Calculations on the reactant complex of the gas-phase reaction MoOF4 + Si(NH2)(OSiH3)3 → MoO(NH2)F3 + SiF(OSiH3)3 (singlet; second reactant: a molecular model of an amino group on oxide; surface modeled: silicon oxynitride) with ωB97X-D3(BJ) yield a r_Si–F (bond formed during the reaction) of 2.98 Å and a silicon-fluorine bond order from Mayer analysis for the bond that the reaction forms of 0.03.
Calculations on the first transition state in the aqueous cleavage of the Si-F bond of Si(OH)F2-F by acid hydrolysis with H3O⁺ (3 further explicit waters, etchant at 1 mol/L, associative path; at this point: Si-O forms) with B3LYP-D4/C-PCM yield a silicon–fluorine separation along the bond to the leaving group of 1.601 Å, an imag. freq. (abs. value) of 114 cm⁻¹, an internuclear distance of the nascent Si–O bond of 2.223 Å and an entering group–reaction centre–leaving group angle of 80 deg.
Calculations on the second intermediate in the aqueous cleavage of the Si-F bond of Si(OH)3-F by water (helped by H3PO4) (3 further explicit waters, etchant at 1 mol/L, associative path; at this point: adduct) with B3LYP-D4/C-PCM yield a silicon–fluorine separation along the bond to the leaving group of 1.716 Å.
With B3LYP-D4/C-PCM, we obtain for the second intermediate in the aqueous cleavage of the Si-F bond of Si(OSiH3)(OH)2-F (a cluster model of fluorinated SiO2) by water (3 further explicit waters, in pure water, associative path; at this point: adduct) a silicon–fluorine separation along the bond to the leaving group of 1.746 Å.